DFT results

Formula & Symmetry & observed & Theory & Remark & Formation energy [eV/atom] \\
\hline
ordered Sn$_{0.375}$Si$_{0.125}$Ge$_{0.5}$ & Amm2, no. 38 & - & LAK & doubtful: it includes the strain energy of another functional's geometry & 0.14 \\
TaNbMo$_{2}$C$_{3}$ & R3m, no. 160 & - & PET-MAD-S 1.6 (machine-learned potential) & - & -0.32 \\
Pb5Sn3Se8 & R-3m & - & r2SCAN & - & -0.58 \\
Na2TiCrTe4 & P2/m & - & HSE06 & - & -0.89 \\
AuGaTe2 & P1 & - & rev-vdW-DF2 & - & -0.10 \\
ordered Mg$_{0.75}$Hg$_{0.25}$S & Cmmm, no. 65 & - & PBEsol & - & -1.09 \\
ZrNb$_{3}$C$_{4}$ & I4/mmm, no. 139 & - & r2SCAN+D3(BJ)-ATM & - & -0.80 \\
MnTe$_{2}$ & P$\bar{3}$m1, no. 164 & MnTe2 (cubic, Pa-3): formation enthalpy = -123.4 kJ/mol (298 K) & rVV10 & - & -0.17 \\
alpha-NaFeO2-type SrHfN$_{2}$ & - & - & PBEsol & - & -1.49 \\
β-WB & Cmcm, no. 63 & WB (α, tetragonal Bg α-MoB-type, I41/amd): formation enthalpy = -63 kJ/mol (298 K) & r2SCAN & - & -0.36 \\
ordered CaSn$_{2}$Se$_{2.5}$S$_{0.5}$ & Cmmm, no. 65 & - & mBEEF & - & -0.95 \\
Ag$_{2}$TlPO$_{4}$ & I$\bar{4}$2m, no. 121 & - & SevenNet-l3i5+D3(BJ) (machine-learned potential) & - & -1.24 \\
InAsO$_{4}$ & I4$_{1}$/a, no. 88 & InAsO4 (phase not stated): formation enthalpy = -233.8 kcal/mol, or -1.69 eV/atom (298 K) & HSE06 & - & -1.42 \\
CaZn$_{2}$In & Fm$\bar{3}$m, no. 225 & - & PET-OMAD-S (machine-learned potential) & - & -0.26 \\
HfMo$_{2}$NbN$_{4}$ & Pmm2, no. 25 & - & OFR2 & doubtful: it includes the strain energy of another functional's geometry & -1.09 \\
Sn2GeSiO8 & Cmmm & - & LDA & doubtful: it includes the strain energy of another functional's geometry & -2.21 \\